Compound; Space group; System; Method; Result
Cu5CoSbO6; Cc; -; PBE+U; max. atomic spin moment ms 2.700 Bohr magnetons
ZrO2; P42/nmc; +0.5% uniaxial strain along [001]; LAK; effective mass of electrons 0.87 m₀